PbZrN2 (P3m1), P = 4.5 GPa
functional: PBE+D3(BJ)
dilatation ΔV/V: -7.927 %